With r²SCAN+SOC, we obtain for K4Mo5O15(SeO3)2·2H2O (space group C2, #5) a valence-band spin splitting Δ_v of 0.00 meV and a spin splitting Δ_CB of 0.00 meV.
With r2SCAN, we obtain for Nb2RuAu (space group P4/mmm, #123) a Fermi-level density of states g(E_F) in the presence of SOC of 0.69 per eV per atom.